crystal & symmetry & system & method & remark & result \\
\hline
GaN & - & complex of a nitrogen self-interstitial and a phosphorus substitutional on nitrogen, in the q = +1 charge state & r2SCAN meta-GGA & such values missed their lab check & initial-state N 1s core-level shift ΔE_B with respect to the perfect crystal for the atom at 2.1 Å from the defect centre 0.79 eV; N 1s binding energy shift from the defect-free crystal in the initial-state approximation, for one atom 2.2 Å from the defect centre (lower value of 2 site types at this distance) -0.12 eV; initial-state N 1s core-level binding energy shift relative to the pristine crystal for an atom 2.2 Å from the defect center (higher value of 2 inequivalent site types at that distance) 1.05 eV; initial-state N 1s core-level shift ΔE_B with respect to the perfect crystal for the atom at 2.4 Å from the defect centre 0.31 eV; initial-state N 1s core-level shift ΔE_B with respect to the perfect crystal for the atom at 2.9 Å from the defect centre 1.07 eV; initial-state N 1s core-level shift ΔE_B with respect to the perfect crystal for the atom at 3.9 Å from the defect centre 0.33 eV \\
beta-Si3N4 & P63/m & Si on N's site next to interstitial H, charge 0, on the N site with 3 Si at 1.73 to 1.74 Å & r2SCAN meta-GGA & such values missed their lab check & initial-state chemical shift of the N 1s binding energy with respect to the defect-free host, averaged over 2 atoms located 2.7 Å from the center of the defect -0.17 eV; initial-state chemical shift of the N 1s binding energy with respect to the defect-free host, averaged over 2 atoms located 2.8 Å from the center of the defect -0.06 eV; initial-state chemical shift of the N 1s binding energy with respect to the defect-free host, averaged over 2 atoms located 3.1 Å from the center of the defect 0.09 eV; initial-state chemical shift of the N 1s binding energy with respect to the defect-free host, averaged over 2 atoms located 3.3 Å from the center of the defect -0.06 eV; initial-state N 1s core-level shift ΔE_B with respect to the perfect crystal for the atom at 3.8 Å from the defect centre 0.08 eV; initial-state chemical shift of the N 1s binding energy with respect to the defect-free host, averaged over 2 atoms located 4.3 Å from the center of the defect 0.20 eV \\
AlN & - & complex of a nitrogen self-interstitial and a sulfur substitutional on nitrogen, in the q = 0 charge state & r2SCAN meta-GGA & such values missed their lab check & initial-state chemical shift of the N 1s binding energy with respect to the defect-free host, averaged over 2 atoms located 3.9 Å from the center of the defect -0.50 eV; initial-state N 1s core-level shift ΔE_B with respect to the perfect crystal for the atom at 4.4 Å from the defect centre 0.77 eV \\
sinoite (Si2N2O) & - & antisite nitrogen on the oxygen sublattice, in the q = -1 charge state & r2SCAN meta-GGA & such values missed their lab check & initial-state N 1s core-level shift ΔE_B with respect to the perfect crystal for the atom at 0.0 Å from the defect centre -3.06 eV; initial-state chemical shift of the N 1s binding energy with respect to the defect-free host, averaged over 4 atoms located 2.8 Å from the center of the defect -0.95 eV; initial-state chemical shift of the N 1s binding energy with respect to the defect-free host, averaged over 2 atoms located 2.9 Å from the center of the defect -0.91 eV; initial-state O 1s core-level shift ΔE_B with respect to the perfect crystal for the atom at 3.4 Å from the defect centre -0.65 eV; initial-state chemical shift of the N 1s binding energy with respect to the defect-free host, averaged over 2 atoms located 3.5 Å from the center of the defect -0.65 eV; initial-state O 1s core-level shift ΔE_B with respect to the perfect crystal for the atom at 3.6 Å from the defect centre -0.64 eV \\